Computed values

We ran r²SCAN on r²SCAN+rVV10 geometries on a free-standing (101) film of 6 cation layers cut from rutile (P42/mnm) SnO2 (with 1 × (O replaced by 2 Cl) on each face per 27 Å² cell) (remark: not checked against measurements) and found that its γ_surf (mean of both faces, relative to the crystal and free HCl and H2O at 0 K) is 0.87 J/m^2, its energy relative to the bulk rutile (P42/mnm) phase and free HCl and H2O at 0 K is 247.1 meV per cation, its reaction energy ΔEr of the pristine film with HCl, releasing H2O, per O replaced by 2 Cl (negative if favourable) is -1.441 eV and its absolute value of the vacuum-level discontinuity across the film is 0.00 eV. When the reaction O-H* + Ru(tmm)(CO)3 → O-Ru(CO)3(tmm·H)* (Ru(tmm)(CO)3 = tricarbonyl(trimethylenemethane)ruthenium) at a full inhibitor layer of butyl(dimethylamino)dimethylsilane (bound by SiMe2(nBu)(NMe2) + H* → SiC6H15* + C2H7N; 2.1 per nm²), less one molecule per cell, on amorphous SiO2 surface with an OH density of 4.1 nm⁻² (1.45 nm² periodic slab model) is calculated with optB88-vdW//r²SCAN+rVV10 (remark: not checked against measurements; one patch of a glass that a learned potential made; the slab has a lower form), the reaction energy to the adsorbed products, relative to the separated reactants is -0.86 eV. When the (110) surface of PtAl2 in the fluorite structure after adsorption of one O atom per simulation cell (simulation cell covering 148 Å² of surface) is calculated with PBEsol + spin-orbit coupling + Boltzmann transport (remark: the same calculation in r2SCAN missed its lab check on pure metals), the complement of the specularity parameter, 1 - p (0 for specular scattering) is 0.510, the thickness-normalized surface resistivity contribution, Δρ·t per surface, thick film, current-direction average is 7.87 μΩ cm nm, the Δρ·d per surface, thick-film limit, I ∥ [1-10] is 7.34 μΩ cm nm, the Δρ·d per surface, thick-film limit, I ∥ [001] is 8.40 μΩ cm nm, the diffuse scattering cross-section per defect, σ_diff is 24.7 Å² and the defect-induced increase in the resistivity-thickness product, scaled to a defect density of 1 nm⁻² is 3.82 μΩ cm nm. When dimethylbis(methylcyclopentadienyl)hafnium adsorbed on a full inhibitor layer of acetic acid (bound by AcOH + OH* → C2H3O2* + H2O; 6.7 per nm²) on amorphous HfO2 surface with an OH density of 6.7 nm⁻² (1.19 nm² periodic slab model) is calculated with ωB97M-V//r²SCAN+rVV10 (remark: not checked against measurements; one patch of a glass that a learned potential made), the molecular adsorption energy, E(surface + molecule) − E(surface) − E(molecule) is -1.00 eV. When the gas-phase DEA channel CoO(OH) + e⁻ → CoO⁻ + OH is calculated with CCSD(T)//ωB97X-D3(BJ) (remark: not checked against measurements; some of this molecule's thresholds have a large triples correction; a ground state's spin is unsure), the 0 K thermochemical limit for the reaction is 2.41 eV. When an H atom (neighbours Ga at 1.72 Å (which has 4 O), Zn at 1.78 Å (3 O); nearest O at 2.64 and 2.66 Å) at an O vacancy holding one H (charge +1; as H on metal; the missing O was bonded to 1 Ga and 3 Zn; nearest metals Ga at 1.9 Å, Zn at 2.1 Å, Zn at 2.7 Å, Zn at 3.3 Å and Zn at 3.4 Å) in amorphous InGaZnO4 of low density (5.53 g/cm³) is calculated with LAK on r²SCAN geometries (remark: such values missed their lab check, which had only other elements; a learned potential made the glass; the sign means little, as η is near 1), the ²H quadrupole coupling constant C_Q is -0.037 MHz and the asymmetry parameter η of the electric field gradient tensor is 0.92. We ran DD-PBE0 on H_i defect in amorphous In-Ga oxide, cation ratio In:Ga = 1:2 (structure 1, 180 atoms per cell, EF = EC, μ = ½E(H2)) (remark: a learned potential made the glass; not checked against measurements) and found that its formation energy at the most stable site in charge state +1 is -0.43 eV and its formation energy E_f at the most favorable site for charge -1, with the -1 state restricted to the hydride is 0.04 eV. We ran ωB97M-V//ωB97X-D3(BJ) on the gas-phase dissociative ionization e⁻ + BMe3(NCMe) → BMe2(NCMe)⁺ + CH3 + 2 e⁻ (NCMe: acetonitrile) (remark: not checked against measurements) and found that its 0 K thermochemical limit for the reaction is 8.34 eV. When a 6-atom Au cluster on monolayer h-BN (unreacted with the surface) is calculated with PBEsol (remark: the same calculation in r2SCAN+rVV10 missed its lab check), the energy of the heaped or upright form less the flat-lying form is -0.29 eV. We ran ωB97M-V/C-PCM//B3LYP-D4 on the aqueous cleavage of the Si-Si bond of Si(SiH3)2(OH)-SiH3 (a cluster model of silicon) by OH⁻ with N(CH3)4⁺ (3 further explicit waters, etchant at 1 mol/L, its parts already together, associative path) (remark: this method missed its lab check; the change with temperature is unreliable) and found that its base-10 logarithm of the per-bond Eyring rate in s⁻¹ at 80 °C and a pre-associated etchant concentration of 1 mol L⁻¹ is 5.6. We ran r²SCAN on the 99 O atoms in amorphous indium gallium zinc oxide with an atomic ratio of In:Ga:Zn = 1:2:1 (defect-free, melt-quenched sample 2) (remark: not checked against measurements; a learned potential made the glass) and found that its initial-state O 1s BE shift vs. the overall O mean, averaged over the 13 atoms with 2 Ga and 1 Zn nearest neighbors is 0.05 eV, its initial-state O 1s BE shift vs. the overall O mean, averaged over the 4 atoms with 2 Ga and 2 Zn nearest neighbors is 0.18 eV, its mean initial-state O 1s BE shift of the 8 atoms with 3 Ga nearest neighbors (vs. the overall O mean) is 0.21 eV, its initial-state O 1s BE shift vs. the overall O mean, averaged over the 12 atoms with 2 In and 1 Ga nearest neighbors is -0.02 eV, its initial-state O 1s BE shift vs. the overall O mean, averaged over the 4 atoms with 2 In and 2 Ga nearest neighbors is -0.02 eV and its mean initial-state ΔEB(O 1s) of the 8 atoms bonded to 2 In, 1 Ga and 1 Zn (vs. mean of all O) is 0.10 eV. When the gas-phase dissociation Ga(EtCp) → Ga + EtCp is calculated with r²SCAN-D4//ωB97X-D3(BJ) (remark: not checked against measurements), the BDE(0 K) is 3.48 eV.